When manganese iron germanide (Mn2FeGe3) in Cmmm, No. 65 is calculated with r2SCAN, by a search for non-collinear orders, the net magnetic moment (non-collinear calculation) is 6.20 μB per formula unit.
We ran r2SCAN, by a search for non-collinear orders on Co6Si2B in P-62m, No. 189 and found that its net magnetic moment (non-collinear calculation) is 0.00 μB per formula unit.